DFT results

BaSnS3 [Cmcm] by AM05 => calculated bandgap energy 0.00 eV
orthorhombic BiCa₂CdP [Cmc2₁], ε = -2.25% along [100], all other strain components zero by GW (G₀W₀@r2SCAN) => calculated bandgap energy 0.94 eV
6H-Ba₃O₉SrTa₂, (0001) biaxial strain, ε_∥ = +2.4%, ε_⊥ = 0 by HSE06 => calculated bandgap energy 5.62 eV
rhombohedral C₄Cl₃CoO₄Si [R3], [112̄0] axis strained uniaxially by -1.5% by DD-PBE0 => calculated bandgap energy 7.42 eV